With r²SCAN, we obtain for Mn₂AgS₄ in Fd3̄m a bulk modulus of 79 GPa.
Calculations on V₂Te₃ in P1̄ with r²SCAN yield a states at Fermi level with spin-orbit coupling of 0.28 per eV per atom.
With r²SCAN, we obtain for AmFr₅O₆ in C2/m a formation energy of -1.70 eV/atom.
With r2SCAN shifted to the HSE06 gap, we obtain for Mg₂Te₂O₇ in Cm an onset of direct absorption at 1 per μm of 4.72 eV, a calculated onset above band gap of 0.23 eV, an onset of direct absorption at 10 per μm of 4.84 eV, a direct absorption at 589 nm of 0.00 per μm and an efficiency of an ideal solar cell 0.5 μm thick by direct absorption of 0.0 %.
With r²SCAN, we obtain for ZnYLa₂O in P4/mmm a plasma frequency of 4.09 eV, a rms Fermi velocity of 4.69 ×10⁵ m/s, a resistivity times mean free path of 14.3 ×10⁻¹⁶ Ω m², a lowest plasma frequency of 4.03 eV, a highest plasma frequency of 4.12 eV and a resistivity times mean free path along best axis of 14.1 ×10⁻¹⁶ Ω m².
With r2SCAN+U, we obtain for Zn3Fe2O7 in Cmc21 a hole mass (along a) of 2.0 m_e, a hole mass (along c) of 2.2 m_e and a hole mass (along b) of 6.8 m_e.
With r²SCAN, we obtain for Rh₂CeSi₂ in I4/mmm an electrons per atom (filled shells, Ce 5d) of 2.3, a band centre from the Fermi level (filled shells, Ce 5d) of -2.95 eV, an electrons per atom (filled shells, Ce 4f) of 1.1, a band centre from the Fermi level (filled shells, Ce 4f) of -0.55 eV, an electrons per atom (filled shells, Rh 4d) of 8.3 and a band centre from the Fermi level (filled shells, Rh 4d) of -3.41 eV.
Calculations on GaNiCsF₆ in Imma with HSE yield a calculated band gap of 5.94 eV.
Calculations on PtLa₂LiO₆ in P2₁/c with r²SCAN yield a mean Bader basin volume (Li) of 2.9 Å³, a mean Bader basin volume (La) of 17.6 Å³, a mean Bader basin volume (Pt) of 11.3 Å³ and a mean Bader basin volume (O) of 12.4 Å³.
With r²SCAN, we obtain for Li2PuF6 in P-31m a magnetisation of 0.44 T.
With HSE, we obtain for Ba3LaIr2O9 in C2/c a calculated band gap of 0.17 eV.
Calculations on Cu₅Lu₃Tl₂S₈ in Cm with r²SCAN yield a calculated least direct gap with spin-orbit coupling of 1.76 eV.
With r2SCAN shifted to the HSE06 gap, we obtain for Al2SnO(BO3)2 in R32 a refractive index at long wavelengths of 1.71, an electronic permittivity of 2.92, a refractive index at 589 nm of 1.74, a birefringence at long wavelengths of 0.057, a birefringence at 589 nm of 0.067 and a Abbe number of 29.
Calculations on Zn₄AuMg₅ in P4/mmm with r²SCAN yield a width of hyperbolic range of 0.00 eV and a mean interband ε2 from 800 to 2500 nm of 64.
With r²SCAN, we obtain for CuNi₁₄Ge in Amm2 an electrons per atom (filled shells, Ge 4p) of 3.2 and a band centre from the Fermi level (filled shells, Ge 4p) of -5.14 eV.
Calculations on Cu₄Dy₄K₂S₉ in C2/m with r²SCAN yield a mean Bader charge (K) of 0.83 e, a mean Bader charge (Dy) of 1.93 e, a mean Bader charge (Cu) of 0.45 e and a mean Bader charge (S) of -1.24 e.